First-principles data

[HSE06 hybrid DFT] diamond cubic Si [Fd-3m], vacancy of Si next to interstitial H, charge -1, spin 1, about C3v symmetry, nucleus: Si with 4 Si at 2.36 to 2.37 Å, 3.98 Å from the atom with the most spin, mean of 6 alike (remark: the ground state is unsure; the isotropic part lacks core polarization): eigenvalue of A(²⁹Si) closest to zero = -10.6 MHz, ²⁹Si hyperfine parameter A_2 (principal values ordered by magnitude) = -11.0 MHz, ²⁹Si HF tensor principal value A_ii (largest in magnitude) = -16.8 MHz